{"formula": "(2×1)-reconstructed Si0.5Ge0.5(100) surface with one H bonded to each dimer atom and 2.4 HCl per nm² added afterward", "case": "recoil ejection of GeH2 from the surface, kick along the outward normal to the group GeH2 as a whole, which has 2 Ge-Ge bonds to the surface and whose Ge lies 3.11 Å below the highest atom, 1.22 nm² cell at 0 K, one trajectory after a recoil of 5.174 eV", "xc": "r2SCAN molecular dynamics", "upward displacement of the GeH2 after 248.9 fs [Å]": 3.5, "upward displacement of the GeH2 after 304.2 fs [Å]": 4.01, "upward displacement of the GeH2 after 359.31 fs [Å]": 4.51}